formula & symmetry & functional & max. atomic moment [μB] & saturation magnetic polarisation J$_s$ [T] & energy by which FM order is favored over the best competing order [meV per magnetic atom] \\
\hline
NaMnWCl6 & P312 & r2SCAN+U & 4.51 & 0.00 & -1 \\
orthorhombic Tl$_7$Cu$_2$F$_{11}$ & Amm2 & DFT (r2SCAN) & 0.73 & 0.00 & -45.3 \\
orthorhombic CsFePO$_4$ & Pnma & DFT (r2SCAN) & 3.25 & 0.00 & -6 \\
tetragonal RbKMnCl$_5$ & P4/mmm & r2SCAN+U & 3.77 & 0.00 & -58 \\